{"compound": "a-HfO2 with a surface OH coverage of 6.7 per nm²", "system": "reaction O-H* + HfCp(NMe2)3 → O-Hf(C5H5)(NMe2)2* + HNMe2 (HfCp(NMe2)3 = (cyclopentadienyl)tris(dimethylamido)hafnium) at a full inhibitor layer of benzotriazole (bound by benzotriazole + OH* → C6H4N3* + H2O; 4.2 per nm²), 1.19 nm² periodic slab, gas held at 10 Pa", "method": "transition-state theory on HSE06-D3(BJ)//r2SCAN+rVV10", "remark": "not checked against measurements; a surface atom is drawn up, over an unknown barrier; from a constrained structure, not a true saddle; one patch of a glass that a learned potential made; with estimated vibrations", "log10 k_fwd (k_fwd in s⁻¹, adsorbed reactant) at 250 °C": -37.0}